When O vacancy with added S near the amorphous HfO<sub>2</sub>/amorphous In<sub>2</sub>O<sub>3</sub> interface (2.4 Å deep in a-In<sub>2</sub>O<sub>3</sub>, measured from interface 1) is calculated with HSE (remark: one site in one model; a metastable level; the glass itself may hold the carrier; includes a wider rearrangement of the stack; its depth differs with its charge; this method missed its lab check), the transition level above valence band of amorphous In2O3 (+1/0) is 0.96 eV.